Simulation summary

formula & space group & method & calculated minimum direct energy gap [eV] & calculated E_g^SOC [eV] \\
\hline
K5O4Sc & Pmmn & HSE06 & 3.62 & 3.62 \\